DFT results

AuZnGa2 intermetallic (Cmcm) by GGA-PBEsol -> softest optical mode frequency at q = 0 (negative if unstable) 49.93 cm⁻¹
C2N2S2Se (Pnma), at 1.5 GPa by DD-RSH-CAM -> theoretical bandgap energy 4.01 eV